Simulation summary

Compound & Symmetry & Theory & Absorption of a small sphere in water (400 to 700 nm) [μm²/μm³] & Absorption of a small sphere in water (700 to 1350 nm) [μm²/μm³] \\
\hline
Mg2Rh & I4/mmm, no. 139 & DFT-r2SCAN & 25 & 6.1 \\
Pd4Cu3Al2 & P-3m1 & DFT-r2SCAN & 28 & 3.3 \\
Sr2NiSi3 & Pmm2, no. 25 & DFT-r2SCAN & 15 & 6.0 \\
La4AuGa3 & Pmm2, no. 25 & DFT-r2SCAN & 22 & 6.1 \\
Ca2Au4Zn3Ge & P-4m2, no. 115 & DFT-r2SCAN & 21 & 3.1 \\
EuNpN3 & Imma, no. 74 & DFT-r2SCAN & 10 & 3.8 \\
FeNiPt4 & Cmmm, no. 65 & DFT-r2SCAN & 12 & 3.1 \\
LaNiAg & Cmcm, no. 63 & DFT-r2SCAN & 19 & 5.6 \\
La2Pt2Cu & Immm, no. 71 & DFT-r2SCAN & 16 & 6.3 \\
Rh2CrAl & P4/mmm & DFT-r2SCAN & 14 & 5.2 \\
LaPd4In2Ga & R-3m, no. 166 & DFT-r2SCAN & 28 & 4.2 \\
LaSbS & P4/nmm, no. 129 & r2SCAN+rVV10 & 22 & 6.7 \\
YFe4Zn & F-43m & DFT-r2SCAN & 17 & 4.6 \\
Y2Pt4AuSi3 & P-4m2, no. 115 & DFT-r2SCAN & 22 & 6.2 \\
Ru3PdAl4 & Pmmm, no. 47 & DFT-r2SCAN & 17 & 9.7 \\
CrFe2 & I4/mmm, no. 139 & DFT-r2SCAN & 8.6 & 4.3 \\